crystal	space group	system	method	remark	result
HZO	Pc	Sr on the Hf site (Sr_Hf), polar o-phase, (001) planes stacked Hf/Zr/Hf/Zr, q = 0	DFT (r2SCAN)	such values missed their lab check	O 1s EB(defective) − EB(pristine) in the initial-state picture for an atom 2.9 Å from the defect centre 0.34 eV; O 1s EB(defective) − EB(pristine) in the initial-state picture for an atom 3.4 Å from the defect centre 0.13 eV; O 1s EB(defective) − EB(pristine) in the initial-state picture for an atom 3.5 Å from the defect centre 0.17 eV; O 1s EB(defective) − EB(pristine) in the initial-state picture for an atom 4.1 Å from the defect centre 2.74 eV; O 1s EB(defective) − EB(pristine) in the initial-state picture for an atom 4.7 Å from the defect centre 0.46 eV
amorphous InGaZnO₄ cooled from the melt at 270 K/ps	-	nearest metal to an H on metal at an O vacancy holding one H (charge -1; with two electrons trapped on metals)	LAK ΔSCF on r2SCAN geometries	not checked against measurements; a learned potential made the glass; without the cell's charged background, about 0.2 eV higher per unit of positive charge; most sites may ionize in a larger cell; some sites aren't minima in HSE06; some sites include a lasting rearrangement of the glass; most sites are probably less stable than at charge +1	Ga 2p core-level shift (CLS) averaged over 14 Ga sites and referenced to the mean Ga binding energy in the defect-free film -0.17 eV; ΔEB(Ga 2p) relative to the Ga average in the defect-free film (minimum of 14 Ga sites) -0.83 eV; Ga 2p chemical shift with respect to the average Ga 2p binding energy in the defect-free film, highest of 14 sites where that atom is gallium 0.09 eV; relative Ga 2p binding energy (Ga mean in the defect-free film set to zero), mean across the 4 sites with 4 O + 1 H coordination -0.13 eV
gas-phase dissociative electron attachment e⁻ + As(NH2)(NHtBu)2 → As(NH2)(NHtBu) + NHtBu⁻	-	-	r2SCAN-D4//ωB97X-D3(BJ)	not checked against measurements	0 K thermochemical threshold energy 1.88 eV
clean amorphous Al₂O₃ surface	-	surface Al atom (bonded to 5 O; 2.4 Å below the adsorbate-free surface's top heavy atom) beside intact adsorbed ZrCl4, at a coverage of 0.90/nm²	r2SCAN+rVV10	one small patch, and a learned potential made the glass; at best metastable, as a reacted form is lower	smallest bond length d(Al–O) 1.80 angstrom; maximum Al–O bond length 2.01 angstrom
a-SiO₂ with 1.4 free OH/nm²	-	one impact of a neutral 50 eV Ar atom, incident along the normal, aimed at a point 0.1 Å from the highest Si atom, on a line that passes 1.28 Å from O at the top and 1.96 Å from H 0.1 Å above the top, slab at 0 K, at the moment of the greatest force on the projectile	r2SCAN+rVV10 on r2SCAN geometries	not checked against measurements; one trajectory, not a mean; a learned potential made the glass	potential energy V (zero for the slab at rest with the projectile far away) 23.96 eV
hafnium carbide	Fm3̄m	Pd on the Hf site (Pd_Hf)	RPBE on r2SCAN geometries	not checked against measurements	solution energy of Pd relative to bulk Pd and bulk Hf 5.28 eV
HCOO on (CH₃)₃CN-precovered Mo(321) (3.0 (CH₃)₃CN/nm²)	-	surface cell area 1.67 nm²	rev-vdW-DF2	the layer rearranges into a higher form than its reference, and a lower one may exist; the layer has a lower arrangement that the search missed; the search may have missed a lower arrangement of the layer	q_Bader(ads) -0.74 e; work-function difference between the surface with and without the adsorbate -0.02 eV; highest harmonic vibrational frequency of the adsorbate 2949 cm^-1
barium fluoride	Fm3̄m	fluorite structure, (111)[112̄] shear, other stress components relaxed	DFT (PBEsol)	not checked against measurements; in r2SCAN an instability sets in before the peak; the crystal gives way abruptly	engineering shear strain γ at the ideal shear strength 35 %
excess oxygen atom in a-NbN	-	averaged over cells, excluding ZPE	PBEsol on rescaled r2SCAN geometries	not checked against measurements; a most stable site has a host atom moved to another place, and a lower one may have been missed; a cell of the glass isn't fully settled; the settled glass's own saddles weren't calculated, which makes the barrier unsure; for H in metallic glasses such barriers are mostly above the measured ones; a learned potential made the glass	Ea,diff 2.83 eV
Si(100)-(2×1):F with one F per dimer Si atom	-	one impact of a neutral 75 eV Ar atom, incident along the surface normal, impact point 0.1 Å from the centre of the widest gap among the topmost atoms, path 1.89 Å from Si at 1.2 Å below the top and 0.15 Å from Si at 2.5 Å below the top, substrate at 0 K, snapshot at maximum force on the projectile	DFT (r2SCAN)	not checked against measurements; one trajectory, not a mean	potential energy V (zero for the slab at rest with the projectile far away) 35.10 eV
(101̄0) facet of LaCl₃	-	reaction La(NH2)2* + Cl* → La vacancy + LaCl(NH2)2(g) at a top La atom (originally bonded to 8 Cl), 1.96 nm² surface cell	r2SCAN+rVV10	not checked against measurements	E_des of the etch product 5.28 eV
MgO	Fm-3m	Sc on Mg's site next to a vacancy of Mg, charge 0, spin 1/2, about Cs symmetry, nucleus: Sc with 6 O at 2.03 to 2.18 Å, part of the defect, 4.59 Å from the atom with the most spin	PBEsol on HSE06 geometries	not checked against measurements; HSE06, which gave the structure, may spread the hole too far	⁴⁵Sc quadrupolar coupling constant CQ 8.78 MHz
the aqueous reaction SiF3(SiH2F) + H2O → SiH3F + SiF3(OH)	-	undissociated molecules at 1 mol/L in pure water, no explicit solvent	ωB97M-V/C-PCM//B3LYP-D4	checked against only a few measurements	change in Gibbs energy on reaction at 25 °C -141.2 kJ mol⁻¹
Ni occupying a Sc site at the coincidence-site-lattice Σ3 (112)[11̄0] symmetric tilt boundary in L1_2 Al₃Sc	-	one solute per 1.64 nm² of boundary area	DFT (PBEsol)	not checked against measurements; the cut leaves faces that lie above the crystal's plain ones	Rice-Wang strengthening energy per solute atom (positive = strengthening, negative = embrittling), solute in its most stable site on either fracture surface -1.03 eV
reconstructed m-HfO₂(001) (initially bare) with 2.8 O→S substitutions per nm²	-	recoil ejection of S from the surface, S recoil perpendicular to and away from the surface, outermost site, 2 S–Hf surface bonds, cell area 1.06 nm², 0 K	PBEsol on r2SCAN geometries	not checked against measurements	rigid dissociation energy for loss of neutral S (no atoms relaxed) 7.96 eV
trimolybdenum silicide	Pm3̄n	isolated [110] wire in vacuum, 0.43 nm in diameter,, periodic Mo₅Si₂ cell of 7 atoms, current parallel to the wire, at 300 K	RPBE on rescaled r2SCAN geometries	not checked against measurements; functionals differ widely on its moments; gapped, so only thermal carriers conduct and the value is very unsure	ballistic Landauer conductance 0.000 G₀; ballistic conductance per unit cross-sectional area 0.000 ×10¹⁵ S/m²; ratio of ballistic conductance per cross-sectional area to that of the bulk 0.000; σ/σ_bulk (same constant τ) 0.000